First-principles data

- SrHg3 (P6_3/mmc), Ba-for-Sr substitution (Ba_Sr), 1-in-6 replacement: r²SCAN+rVV10 density of states within about 0.4 eV of the Fermi level 0.534 states/eV per atom
- YCrPt6 (P4/mmm), neutral Y-on-Pt antisite (Y_Pt) (next to 8 Pt and 4 Y), 32-site supercell: DFT (r2SCAN) density of states within about 0.4 eV of the Fermi level 0.763 states/eV per atom, spin polarisation near the Fermi level 37.55 %, net spin moment of the cell 12.43 μB, largest spin moment on one atom 3.294 μB